Computed values

InGaSe3 (C2/m) by r²SCAN+D3(BJ) → lattice parameter a 13.23 Å, lattice parameter b 3.847 Å, c lattice constant 10.44 Å